Simulation summary

1. intermediate of the gas-phase ligand exchange Nb(N(CH3)2)5 + AlH(CH3)2 → NbH(N(CH3)2)4 + Al(N(CH3)2)(CH3)2, on the singlet surface, new bonds made with the old ones still present: ωB97X-D3(BJ) Al-N distance (bond that the reaction forms) 1.94 Å, Al-N Mayer bond order (bond that the reaction forms) 0.63
2. TaN(001)/a-Al₂O₃/TaN(001) (+4.8 O/nm²), Ta atom (bonded to 5 N at 2.06 to 2.32 Å and 1 F at 2.21 Å; bonded to the added F; in the electrode's outer plane) at F on O's site (2.1 Å into the amorphous Al2O3 from the electrode's outer plane) in a stack: r2SCAN ΔSCF (remark: atoms' shifts narrowly missed their lab check; one small model of the interface; the stack has a lower, rebuilt form) difference of the Ta 4f binding energy from that of gaseous TaF5 (the solid's counted from the Fermi level, and the gas's from the vacuum level) -11.31 eV, core-level Ta 4f binding-energy shift (relative to the mean line inside the electrode without the defect) 0.43 eV
3. α-In₂Se₃-type AlInSe₂Te monolayer, atomic planes Se/Al/Te/In/Se from bottom to top, relaxed from a polar starting structure with the fourfold-coordinated metal at the bottom and the sixfold-coordinated one on top: r2SCAN+rVV10 (remark: another form is lower than the polar one) lattice constant 3.991 Å
4. N replacing O near the interface of an amorphous HfO₂ layer on amorphous In₃GaZn₂O₈, within non-crystalline In₃GaZn₂O₈, 6.4 Å from interface no. 1: HISS (remark: one site in one model; a metastable level in HSE06; includes a wider rearrangement of the stack; its depth differs with its charge; the same calculation in HSE06 missed its lab check) transition level above valence band of amorphous In3GaZn2O8 (+4/+3) 1.91 eV
5. HfO₂ (space group Pca2₁, No. 29), C_O center, 3-fold Hf-coordinated O site, mean distance 2.10 Å, total magnetic moment 1 μB for q = +1 and 0 μB for q = 0, metastable configuration for q = +1: DFT-r2SCAN (remark: such values missed their lab check) relaxation energy (charge +1, from the geometry of charge 0) 1.12 eV, Huang Rhys factor (charge +1, from the geometry of charge 0) 32, effective phonon energy (charge +1, along the +1/0 configuration coordinate) 29 meV, relaxation energy (charge 0, from the geometry of charge +1) 1.06 eV, Huang Rhys factor (charge 0, from the geometry of charge +1) 32, effective phonon energy (charge 0, along the +1/0 configuration coordinate) 27 meV
6. diamond(100)-(2×1), with one H on each dimer atom, after replacing 1.0 H per nm² by Br, removal of one surface atom as CBr(g), 1.01 nm² surface cell: rev-vdW-DF2//r2SCAN+rVV10 (remark: not checked against measurements; an upper bound) removal energy (at the easiest site found, with any ligands taken from the surface) 9.31 eV
7. isolated Mo adatom at the A-type step (square microfacet) of Mg(0001): r2SCAN+rVV10 (remark: this method missed its lab check on barriers; the adatom is metastable, as it's lower once it enters or rearranges the surface) hopping barrier along the step's foot 0.364 eV, barrier for descending the step by a hop, from its upper edge 0.449 eV, barrier for descending the step by exchange, from its upper edge 0.041 eV
8. o-HfO₂ (Pca21) with 6.25 cation % Sr filled layer by layer into adjacent cation planes stacked along [001] and compensating vacancies at 3.12% of the O positions, homogeneous switching via polar/spacer layer exchange, stress-free Hf₃₀Sr₂O₆₂ cell: r2SCAN+rVV10 volume per cation site (at the transition state) 33.98 Å³, calculated band gap (at the transition state) 4.37 eV